Calculations on a 2D slab of Hf<sub>3</sub>S<sub>2</sub>SeTe<sub>3</sub> (space group P31m) (thickness of 3 layers) with rVV10 (remark: doubtful) yield an electron work function of 4.8 eV. Calculations on a P dopant on a C site (P<sub>C</sub>) in tantalum aluminum carbide (Ta<sub>3</sub>Al<sub>2</sub>C) (space group P4<sub>1</sub>32) (1/4 substitution) with PBEsol yield a theoretical occupied-unoccupied gap of 0.000 eV. With PBEsol, we obtain for the (110) surface plane of mercury antimonide (HgSb<sub>2</sub>) (space group I4<sub>1</sub>/amd) (slab thickness = 4.1 Å) an E<sub>vac</sub> − E<sub>CBM</sub> of 3.7 eV. With r²SCAN, we obtain for a Ti dopant on a Cd site (Ti<sub>Cd</sub>) in cubic CdSe (space group F-43m) (1/16 substitution) a total magnetic moment per cell of 1.926 Bohr magnetons and a highest spin moment of any atom of 1.528 Bohr magnetons. With HSEsol, we obtain for a neutral missing Si atom (V<sub>Si</sub>) (9-fold site) in titanium copper silicide (Ti<sub>4</sub>CuSi<sub>4</sub>) (space group C2/m) (27-atom supercell) an electronic density of states near the Fermi level (within about 0.4 eV) of 0.446 states/eV per atom. With HSE06, we obtain for a Cd dopant on a Si site (Cd<sub>Si</sub>) in beta-N<sub>4</sub>Si<sub>3</sub> (1/18 substitution) (remark: doubtful: it includes the strain energy of another functional's geometry) a substitution energy E<sub>sub</sub> of 9.4 eV. Calculations on a neutral missing K atom (V<sub>K</sub>) in potassium manganese iodide (K<sub>2</sub>MnI<sub>5</sub>) (space group I4mm) (32-atom supercell) with r²SCAN yield an average outward breathing displacement of the defect's nearest neighbours of 0.186 Å and a maximum atomic displacement in the host lattice of 0.260 Å. With PBEsol, we obtain for scandium indium gallium nitride (Sc<sub>2</sub>In<sub>3</sub>GaN<sub>6</sub>) (space group C2/m) (remark: doubtful) a hole conductivity effective mass (directional harmonic mean) of 0.462 m₀.